Calculated properties

r2SCAN ΔSCF on r2SCAN+rVV10 geometries run on hydroxylated monoclinic HfO2(-111), with 2.3 terminal OH and 2.3 bridging OH per nm², Hf atom (in Cl3Hf; bonded to 3 Cl, and to 3 O of the surface) of reacted HfCl4 (split into Cl3Hf (on Hf and O) and Cl (on Hf)), coverage 0.76 per nm² (remark: its lab check passed, but had no case like this; its calibration, in a metal, may not carry over; other products may be lower; less sure for a transition metal in a compound) finished: Hf 4f7/2 core-electron binding energy (CEBE) from the adsorbate-free substrate's vacuum level on a scale anchored to one measured line = 21.92 eV